We ran rev-vdW-DF2 on an ordered monolayer of the thiol C12H10S (R-SH → RS* + ½ H2, R = biphenyl-4-yl) on clean Cu(100) (areal density 4.51 nm⁻², 2-molecule supercell) (remark: without the metal adatoms that real thiolates bind) and found that its average number of molecule–surface bonds is 4 per molecule and its average distance from the adsorbate's S to the surface Cu atoms it is bonded to is 2.36 Å. We ran rev-vdW-DF2 on an ordered monolayer of the carboxylic acid C3H6O2 (R-COOH → RCOO* + H*, R = ethyl, H* on a surface anion) on bare monoclinic HfO2(001) (2.53 molecules per nm², 2 per cell) (remark: includes a rearrangement of the surface) and found that its average number of molecule–surface bonds is 2 per molecule and its average distance from the adsorbate's O to the surface Hf atoms it is bonded to is 2.17 Å.